crystal; symmetry; method; remark; B/G ratio; longitudinal wave velocity [km s⁻¹]; transverse sound velocity [km s⁻¹]; Debye sound velocity v_D [km s⁻¹]; θ_D [K]; minimum lattice thermal conductivity κ_min [W/m·K]
CaIrAlSi2; I-4m2, tetragonal; r2SCAN; metallic, and in good metals electrons carry most of the heat; 1.77; 5.92; 3.36; 3.74; 434; 1.1
Co3(P2O7)2; P-1, triclinic; r2SCAN+U; -; 1.22; 4.67; 2.92; 3.22; 413; 1.1
EuAgAs; P6_3/mmc, hexagonal; r2SCAN; metallic, and in good metals electrons carry most of the heat; 1.69; 3.66; 2.10; 2.34; 242; 0.53
TiCr2Ni9; P4/mmm, tetragonal; r2SCAN; metallic, and in good metals electrons carry most of the heat; 2.06; 6.25; 3.40; 3.79; 505; 1.5
V2FeRu3; P4/mmm, tetragonal; r2SCAN; metallic, and in good metals electrons carry most of the heat; 2.25; 6.41; 3.38; 3.78; 475; 1.3
Cs3SiF7; P4/mbm, tetragonal; r2SCAN; -; 2.36; 3.12; 1.63; 1.82; 203; 0.50
YCl3; C2/m, monoclinic; r2SCAN+rVV10; -; 2.06; 2.80; 1.52; 1.70; 163; 0.34
La4Ru; I4_1/amd, tetragonal; r2SCAN; metallic, and in good metals electrons carry most of the heat; 2.00; 2.88; 1.58; 1.76; 161; 0.32